{"compound": "C dangling bond (backed by three C, a C on a Si site of the top layer) with added SH near the interface of SiO2 on the polar faces of 4H-SiC (model 4)", "system": "interface 1 (SiO2 on the silicon face, (0001), of 4H-SiC), 1.1 Å into the 4H-SiC", "method": "HISS", "remark": "one site in one model; a metastable level in HSE06; a lower structure may be missing; the passivant also bonds to other atoms; its rebonding leaves an atom further out short of a bond; its depth differs with its charge; the same calculation in HSE06 missed its lab check", "Fermi level above the 4H-SiC VBM at which charge states +2 and +1 have equal formation energy [eV]": 0.22}